Computed values

Within DFT (r2SCAN), an amorphous Al2O3/bixbyite In2O3(001) heterostructure containing a near-interface N_O center with extra H (2.5 Å into the bixbyite In2O3 from interface 1) (remark: one site in one model; the passivant doesn't stay bonded at the defect; not checked against measurements) is found to have a binding energy of H relative to a free H atom (positive if bound), charge state +3 before and after binding of 2.94 eV, a binding energy of H relative to a free H atom (positive if bound), charge state +2 before and after binding of 3.05 eV and an E_bind referenced to a free H atom (Fermi energy at the VBM of bixbyite-phase In2O3, positive if favorable) of 3.51 eV.

near-interfacial V_O defect with one H atom added, a-SiO2 on a-InGaZnO4 (0.3 Å into the amorphous SiO2 from interface 1) was studied in hybrid DFT (HSE06) (remark: one site in one model; a nearby site is lower; a lower state of another sort isn't counted; not checked against measurements), where its energy required to remove the H atom to a free atom, with the Fermi level at the CBM of amorphous InGaZnO4 equals 3.45 eV.

near-interfacial V_O defect with one H atom added, a-Al2O3 on a-InGaZnO4 (2.5 Å into the amorphous InGaZnO4 from interface 2) was studied in hybrid DFT (HSE06) (remark: one site in one model; a nearby site is lower; a lower state of another sort isn't counted; the passivant doesn't stay bonded at the defect; not checked against measurements), where its binding energy of H relative to a free H atom (positive if bound), charge state +1 before and after binding equals 4.13 eV.

near-interface Si_Ga plus H in an a-Al2O3/a-InGa3Zn2O8 stack (2.0 Å into the amorphous InGa3Zn2O8 from interface 1) was studied in HISS (remark: one site in one model; includes a wider rearrangement of the stack; not checked against measurements), where its energy required to remove the H atom to a free atom, with the Fermi level at the CBM of amorphous InGa3Zn2O8 equals 2.54 eV.

near-interfacial V_O defect with one H atom added, a-HfO2 on a-InGaZn4O7 (0.2 Å into the amorphous HfO2 from interface 1) was studied in HISS (remark: one site in one model; the defect moves or rebonds away from this site; a lower structure may be missing; the passivant doesn't stay bonded at the defect; includes a wider rearrangement of the stack; not checked against measurements), where its Eb(H) at EF = EV of a-InGaZn4O7 (vs. free H atom, Eb > 0 means bound) equals 5.66 eV, its hydrogen binding energy (positive when bound, relative to the free atom) for a midgap Fermi level in amorphous InGaZn4O7 equals 3.96 eV and its energy required to remove the H atom to a free atom, with the Fermi level at the CBM of amorphous InGaZn4O7 equals 2.27 eV.

Within DFT (r2SCAN), near-interfacial V_O defect with one H atom added, a-HfO2 on a-In3GaZn2O8 (6.4 Å into the amorphous In3GaZn2O8 from interface 1) (remark: one site in one model; the passivant doesn't stay bonded at the defect; not checked against measurements) is found to have a binding energy of H relative to a free H atom (positive if bound), charge state +1 before and after binding of 3.34 eV.

Within hybrid DFT (HSE06), an O vacancy with added H near the interface of amorphous HfO2 on amorphous In2O3 (0.6 Å into the amorphous In2O3 from interface 1) (remark: one site in one model; a lower structure may be missing; the passivant doesn't stay bonded at the defect; includes a wider rearrangement of the stack; not checked against measurements) is found to have an Eb(H) at EF = EV of a-In2O3 (vs. free H atom, Eb > 0 means bound) of 6.36 eV, a hydrogen binding energy (positive when bound, relative to the free atom) for a midgap Fermi level in amorphous In2O3 of 5.35 eV and an energy required to remove the H atom to a free atom, with the Fermi level at the CBM of amorphous In2O3 of 4.33 eV.

Within HISS, a Si dangling bond (backed by three O) with added H near the interface of SiO2 on Si(110) (4.3 Å into the amorphous SiO2 from interface 2) (remark: one site in one model; a lower structure may be missing; the same calculation in HSE06 missed its lab check) is found to have a binding energy of H relative to a free H atom (positive if bound), charge state 0 before and after binding of 4.32 eV, a hydrogen binding energy referenced to the free atom for a Fermi level at the silicon valence band edge (positive when bound) of 3.24 eV, a binding energy Eb with respect to a free H atom (EF at Si mid-gap, Eb > 0 if bound) of 3.94 eV and a H binding energy with respect to the isolated atom, Fermi energy at the conduction-band edge of Si (positive if binding is favourable) of 4.32 eV.

Within HISS, H added to a threefold-coordinated Si atom (bonded to three C) near the 4H-SiC(1-100)–SiO2 interface (0.4 Å into the 4H-SiC from interface 2) (remark: one site in one model; a nearby site is lower; a lower state of another sort isn't counted; a lower structure may be missing; the same calculation in HSE06 missed its lab check) is found to have a binding energy of H relative to a free H atom (positive if bound), charge state 0 before and after binding of 3.86 eV.